First-principles data

Formula & Space group & Theory & Shear modulus [GPa] & Young's modulus [GPa] \\
\hline
Zr3Pt2CuIn2Sb & Cm & r2SCAN & 64 & 165 \\
Ce8BiTh3O24 & P3m1 & r2SCAN & 72 & 190 \\
MgAlAsTe & Pca2_1 & r2SCAN+rVV10 & 23 & 62 \\
Li6MgSiAs4 & I-42m & r2SCAN & 36 & 84 \\